DFT results

r2SCAN+rVV10 predicts that an isolated slab with 8 metal-atom layers built from bulk P21/c Hf0.5Zr0.5O2 in the (011) orientation (alternating planes of hafnium and zirconium, uptake of 1 HF per 38 Å² cell on each face) (remark: not checked against measurements; sensitive to the arrangement of H) has a mean cation Bader charge in cation layer 1 (counted from the face with the higher vacuum level) of 2.66 e, a mean cation Bader charge in cation layer 2 (counted from the face with the higher vacuum level) of 2.66 e, a mean cation Bader charge in cation layer 3 (counted from the face with the higher vacuum level) of 2.66 e, a mean cation Bader charge in cation layer 4 (counted from the face with the higher vacuum level) of 2.66 e, a mean cation Bader charge in cation layer 5 (counted from the face with the higher vacuum level) of 2.66 e and a mean cation Bader charge in cation layer 6 (counted from the face with the higher vacuum level) of 2.66 e.